First-principles data

Q: What does r2SCAN+rVV10 give for phosphorus at the germanium position in ordered GeSe0.25S0.75 (P-1, #2) (an ordered alloy, on the 2i site with 2 S + 1 Se neighbours at a mean 2.47 Å)?
A: The d_min(P–S), q = -1 is 2.15 Å and the Δr(P) from the lattice site, q = -1 is 0.84 Å.